Calculated properties

compound	system	theory	remark	log10 of the zero-point-corrected reverse rate per second (at 125 °C)	log10 of the zero-point-corrected reverse rate per second (at 400 °C)
•Ga≡N3 defect near the Al2O3/Al0.25Ga0.75N(0001) interface	0.9 Å into the Al0.25Ga0.75N from interface 1, the Ga face, (0001), of Al0.25Ga0.75N against Al2O3, total charge 0, reaction: Ga• + NH3 → Ga-NH2 + H	r²SCAN+rVV10 + transition-state theory with a kT/h prefactor	one path at one site in one model; the released atom ends up bonded, not free; not checked against measurements	8.1	10.3
oxygen vacancy near the a-HfO2/a-InGaZn4O7 interface	2.7 Å into the amorphous InGaZn4O7 from interface 1, total charge 0, reaction: the O vacancy + H2 → 2 H on its cations	r²SCAN+rVV10 + transition-state theory with a kT/h prefactor	one path at one site in one model; may include a change elsewhere in the stack; a lower spin state wasn't relaxed; not checked against measurements	0.9	6.0
an O vacancy near the interface of amorphous SiO2 on monolayer MoS2	2.5 Å into the amorphous SiO2 from interface 1, total charge +1, reaction: Si-H-Si → Si-Si + H on a nearby anion	r²SCAN+rVV10 + transition-state theory with a kT/h prefactor	one path at one site in one model; may include a change elsewhere in the stack; the products have a lower arrangement; not checked against measurements	-11.1	-1.0
oxygen vacancy near the a-Al2O3/a-InGaZnO4 interface	2.0 Å into the amorphous Al2O3 from interface 1, total charge +1, reaction: H in the O vacancy → the vacancy + H on a nearby anion	HSE06 + transition-state theory with a kT/h prefactor	one path at one site in one model; the products have a lower arrangement; not checked against measurements	2.8	7.1
SiO2 on pseudomorphic Si0.75Ge0.25(001) with the in-plane lattice constant of Si	Si dangling bond (backed by two Si and one Ge, a model of the Pb1 centre) near the interface, 1.0 Å into the Si0.75Ge0.25 from interface 1, total charge 0, reaction: Si• + HF → Si-F + H	LC-ωPBE + transition-state theory with a kT/h prefactor	one path at one site in one model; a route with other bond changes is lower; an end point may not be fully relaxed; more than one step, with one saddle converged; not checked against measurements	-8.2	0.6
oxygen vacancy near the a-HfO2/a-In3GaZn2O8 interface	1.2 Å into the amorphous In3GaZn2O8 from interface 1, total charge +1, reaction: H in the O vacancy → the vacancy + H on a nearby anion	HSE06 + transition-state theory with a kT/h prefactor	one path at one site in one model; the products have a lower arrangement; not checked against measurements	5.5	8.7
oxygen vacancy near the a-HfO2/a-SiO2 interface	1.2 Å into the amorphous HfO2 from interface 1, total charge 0, reaction: the O vacancy + H2 → 2 H on its cations	RPBE + transition-state theory with a kT/h prefactor	one path at one site in one model; the H2 is bound to the site; not checked against measurements	-8.7	0.4
Si4O5N2/Si(001)	Si dangling bond (backed by three Si, a model of the Pb1 centre) near the interface, 1.0 Å into the Si from interface 2, total charge 0, reaction: Si• + H2O → Si-OH + H	HISS + transition-state theory with a kT/h prefactor	one path at one site in one model; the bonds that change differ from those named; the released atom ends up bonded, not free; not checked against measurements	7.0	9.6
V_O near the a-Al2O3/β-Ga2O3(-201) interface	1.1 Å into the amorphous Al2O3 from interface 1, total charge +2, reaction: H in the O vacancy + H on a nearby anion → the vacancy + H2	HSE06 + transition-state theory with a kT/h prefactor	one path at one site in one model; the products have a lower arrangement; not checked against measurements	10.0	11.4
O vacancy in the interface region of SiO2 on Si(001), model 2	1.4 Å into the Si from interface 1, total charge 0, reaction: Si-Si + H2 → Si-H + H-Si	HISS + transition-state theory with a kT/h prefactor	one path at one site in one model; may include a change elsewhere in the stack; not checked against measurements	-13.2	-2.3
regular O site near the interface between amorphous InGa3Zn2O8 and amorphous Al2O3 on top of it	5.2 Å into the amorphous Al2O3 from interface 1, total charge +1, reaction: O-H → H on another O, sought towards the channel's middle	r²SCAN + transition-state theory with a kT/h prefactor	one path at one site in one model; not checked against measurements	0.9	6.0
a Si dangling bond (backed by three O) near the interface of SiO2 on Si0.5Ge0.5(001) strained to Si	3.6 Å into the amorphous SiO2 from interface 2, total charge 0, reaction: Si• + H2O → Si-OH + H	LC-ωPBE + transition-state theory with a kT/h prefactor	one path at one site in one model; an end point may not be fully relaxed; more than one step, with one saddle converged; the path dips below its end; not checked against measurements	-0.7	5.1
Si dangling bond back-bonded to three C atoms near the SiO2/4H-SiC(11-20) interface	0.8 Å into the 4H-SiC from interface 2, total charge +1, reaction: Si-H + H in a bond of the channel → bare Si + H2	r²SCAN + transition-state theory with a kT/h prefactor	one path at one site in one model; an end point may not be fully relaxed; a higher saddle may be missing; more than one step, with one saddle converged; the same calculation in HSE06 missed its lab check	-1.9	4.4
a Ga dangling bond (backed by three As) near the interface of HfO2 on GaAs(110)	1.0 Å into the GaAs from interface 1, the upper (110) face of GaAs against HfO2, total charge 0, reaction: Ga• + H2 → Ga-H + H	r²SCAN + transition-state theory with a kT/h prefactor	one path at one site in one model; the H2 is bound to the site; the released atom ends up bonded, not free; the products have a lower arrangement; not checked against measurements	8.7	10.7
oxygen vacancy near the a-SiO2/a-InGaZnO4 interface	2.2 Å into the amorphous InGaZnO4 from interface 2, total charge 0, reaction: the O vacancy + H2 → 2 H on its cations	r²SCAN+rVV10 + transition-state theory with a kT/h prefactor	one path at one site in one model; an end point may not be fully relaxed; the products have a lower arrangement; not checked against measurements	-1.0	4.9
a regular O atom near the interface of amorphous HfO2 on amorphous In2O3	6.5 Å into the amorphous In2O3 from interface 2, total charge +1, reaction: O-H → H on another O, sought towards the channel's middle	HISS + transition-state theory with a kT/h prefactor	one path at one site in one model; may include a change elsewhere in the stack; not checked against measurements	-3.0	3.7